Computed values

B2GP-PLYP-D3(BJ)//ωB97X-D3(BJ) run on gas-phase dissociative electron attachment e⁻ + ZnEt2 → ZnEt + C2H5⁻ (remark: not checked against measurements) finished: thermochemical threshold energy at 0 K = 3.07 eV
ωB97M-V//ωB97X-D3(BJ) run on dissociative electron attachment to gas-phase Pt(OH)2 producing Pt(OH)⁻ and OH (remark: not checked against measurements; a ground state's spin is unsure) finished: thermochemical threshold energy at 0 K = 1.79 eV